B2GP-PLYP-D3(BJ)//ωB97X-D3(BJ) gives gaseous SiMe3(NEt2) (name: (diethylamino)trimethylsilane) (remark: not checked against measurements) a vertical ionization potential of 7.75 eV and an adiabatic ionization potential of 7.36 eV.
PBE0-D3(BJ)//ωB97X-D3(BJ) predicts that gaseous SeO2F2 (name: difluorodioxoselenium) (remark: not checked against measurements) has a vertical ionization potential of 12.99 eV, an adiabatic ionization potential of 12.52 eV, an EA_vert of 0.89 eV and an anion vertical electron detachment energy (VEDE) of 4.92 eV.
B2GP-PLYP-D3(BJ)//ωB97X-D3(BJ) gives gaseous BHBr (name: bromohydridoboron) (remark: not checked against measurements) a vertical ionization potential of 8.53 eV, an EA_vert of 0.20 eV, an adiabatic electron affinity EA_ad of 0.76 eV and an anion vertical electron detachment energy (VEDE) of 1.44 eV.
r2SCAN-D4//ωB97X-D3(BJ) predicts that gaseous RhCp(PF3) (name: (cyclopentadienyl)(trifluorophosphine)rhodium) (remark: not checked against measurements; a ground state's spin is unsure) has a vertical ionization potential of 6.96 eV, an adiabatic ionization potential of 6.72 eV, an EA_vert of 1.35 eV and an adiabatic electron affinity EA_ad of 1.87 eV.